Computed values

Task: estimate the DFT (r2SCAN) result for YHf15Ge16 (space group Cm).
Answer: bulk modulus 132 GPa

Q: What does DFT (r2SCAN) give for Ni18SiSb17 (space group P-62m, #189)?
A: The bulk modulus is 127 GPa.

Task: estimate the r²SCAN+D4 result for HfTe5 (space group Cmcm, #63).
Answer: bulk modulus 23 GPa

Q: What does r²SCAN+rVV10 give for LiHg2InTe4 (space group I-42m, #121)?
A: The bulk modulus is 34 GPa.

Task: estimate the DFT (r2SCAN) result for Ra4TiO6 (space group Cmcm, #63).
Answer: bulk modulus 72 GPa

Q: What does r²SCAN+U+rVV10 give for Ti4F15 (space group P2_1, #4)?
A: The bulk modulus is 17 GPa.

Task: estimate the r²SCAN+rVV10 result for HfSb5Se12 (space group P-1, #2).
Answer: bulk modulus 20 GPa

Task: estimate the r²SCAN+rVV10 result for BaLa2PdPt2 (space group P2_1/m, #11).
Answer: bulk modulus 66 GPa